Calculated properties

Formula & Case & Method & Remark & in-plane IR intensity per cell (x + y) [km/mol] \\
\hline
Si(001)-(2×1):H surface (termination intact outside the sites involved) & band of the Si-Si stretch of SiH2 bonded to two Si (mixed with the Si-Si stretch of SiH3 bonded to Si; motion of the slab's own bonds; one mode per cell) at the reacting site after the step Si2H6(g) → Si2H5* + H* (at the two atoms of one dimer (bare Si and bare Si)), A$_{cell}$ = 2.4 nm² & DFT-PBEsol & not checked against measurements; the product may have lower forms; rough, from few k-points & 5.3 \\